HISS run on Ga-site Al with added F close to the a-Al2O3/a-InGaZnO4 interface, 0.4 Å into the amorphous InGaZnO4 from interface 1 (remark: one site in one model; includes a wider rearrangement of the stack; not checked against measurements) finished: passivation reaction energy (negative if exothermic) exchanging atoms with F2 molecules (Fermi level at mid-gap of amorphous InGaZnO4) = -3.08 eV, passivation reaction energy (negative if exothermic) from HF, releasing 1/2 H2 (Fermi level at mid-gap of amorphous InGaZnO4) = -0.04 eV
r2SCAN+rVV10 run on clean Si0.5Ge0.5(001)-2×1, strained to the lattice of Si (−2.0%), reaction PH3(g) → PH2* + H* (dissociative adsorption) at the two atoms of one dimer (bare Si and bare Si), 2.36 nm² cell (remark: not checked against measurements; one random arrangement of the alloy) finished: adsorption energy before reaction (negative if bound) = -1.38 eV, reaction energy (from the separated reactants to the product) = -2.30 eV
PBEsol on rescaled r2SCAN geometries run on cubic cobalt monosilicide in P2_13, unsupported Ø 0.78 nm nanowire with [100] axial orientation, made, 20 atoms per repeat, as Co10Si10 (remark: functionals differ widely on its moments) finished: density of states at the Fermi level = 0.622 states/(eV atom)
rev-vdW-DF2//r2SCAN+rVV10 run on amorphous SiO2 with 4.1 OH/nm², reaction O-H* + Ru(cymene)(chd) → O-Ru(cymene)(chd·H)* (Ru(cymene)(chd) = (1,3-cyclohexadiene)(p-cymene)ruthenium) at a full inhibitor layer of bis(dimethylamino)dimethylsilane (bound by SiMe2(NMe2)2 + H* → SiC4H12N* + C2H7N; 2.1 per nm²), 1.45 nm² cell (remark: not checked against measurements; one patch of a glass that a learned potential made; the slab has a lower form) finished: reaction energy (from the separated reactants to the adsorbed products) = 0.95 eV
DD-r2SCAN run on monoclinic gallia, vacant Ga site (Va_Ga), on the Ga site with 4 O neighbours at a mean 1.84 Å, net spin 2 μB at charge -1 and 1 μB at charge -2, in a metastable form at charge -1 (remark: one charge is never the lowest (negative U); from an extrapolated curve; such barriers missed their lab check, and real ones can be far lower) finished: classical capture barrier from the configuration-coordinate curves (electron capture at charge -1) = 0.53 eV
r²SCAN run on cubic copper in Fm-3m, (111) cleavage through a layer of substitutional P on Cu sites, 4.52 P per nm² or 1 per 4 primitive cells of the plane, neutral cell, cut between atomic planes 2.06 Å apart (remark: not checked against measurements) finished: relaxed work of separation (both faces together) = 2.45 J/m²
rev-vdW-DF2 run on CH3C(C)CH(a) → CH3C(C)C(a) + H(a) on the Ru(10-15) facet (remark: this method missed its lab check) finished: activation barrier from the adsorbed reactant = 1.25 eV
r2SCAN on r2SCAN+rVV10 geometries run on pristine am-InGaZnO4 surface, C atom (in C4H10Ga; bonded to 2 H, C and Ga; C-C 1.53 Å, C-Ga 1.99 Å) of reacted GaEt3 (split into C4H10Ga (on O) and C2H5 (on Ga)), coverage 0.86 per nm² (remark: one small patch, and a learned potential made the glass; other products may be lower) finished: Bader charge of C (ground state) = -0.41 e, Bader charge of C (with the core hole, counting its charge) = -1.17 e, adsorbate's gain of Bader electrons with the core hole (which overstates the charge transfer) = 0.19